First-principles data

| compound | system | theory | remark | result |
|---|---|---|---|---|
| SiGe (F-43m) with 6.25% of the Ge atoms replaced by Sb (1.5×10²¹ cm⁻³) | ordered alloy, periodic array of neutral dopants, at the undoped r2SCAN lattice, no spin-orbit coupling | TASK on r2SCAN geometries | not checked against measurements | Fermi level above the conduction band edge (undoped host with as many electrons in rigid bands) 0.369 eV; density of states at the Fermi level (undoped host with as many electrons in rigid bands) 6.4e+21 per eV per cm³ |
| GaAs:Sn (F-43m, N_Sn = 6.9×10²⁰ cm⁻³, 3.12% of Ga sites) | periodic array of neutral dopants, at the undoped r2SCAN lattice, no spin-orbit coupling | TASK on r2SCAN geometries | not checked against measurements | Fermi level above the conduction band edge (undoped host with as many electrons in rigid bands) 0.656 eV; density of states at the Fermi level (undoped host with as many electrons in rigid bands) 3.4e+21 per eV per cm³ |
| InGaZnO4 (R3m) with Zr on 25% of the In sites (3.1×10²¹ cm⁻³) | crystal with Ga and Zn in separate layers, periodic array of neutral dopants, at the undoped r2SCAN lattice, no spin-orbit coupling | TASK on r2SCAN geometries | not checked against measurements; the Fermi level is uncertain | Fermi level above the conduction band edge 1.709 eV |
| niobium-doped R3m InGaZnO4 with a dopant concentration of 3.1×10²¹ cm⁻³ (25% of the gallium sites) | crystal with Ga and Zn in separate layers, periodic array of neutral dopants, at the undoped r2SCAN lattice, site symmetry m, no spin-orbit coupling | r²SCAN | not checked against measurements; another form is close in energy, and other methods may prefer it; dopant states pin the Fermi level, so the carrier count is an estimate | Fermi level above the conduction band edge (undoped host with as many electrons in rigid bands) 1.785 eV; density of states at the Fermi level (undoped host with as many electrons in rigid bands) 2.9e+21 per eV per cm³ |